Crystal; Functional; d(Nb-S) to the leaving ligand in the reactant [Å]; Total Wiberg-Mayer bond order to the dissociating ligand; Relaxed force constant (1/compliance constant) of the scissile bond [N/m]; QTAIM charge of the leaving ligand in the reactant [e]; Electronic dissociation energy to frozen fragments [kJ/mol]
gas-phase reaction NbCl4(SMe) → NbCl4 + SMe; PBE0-D3(BJ); 2.345; 1.17; 205; -0.28; 289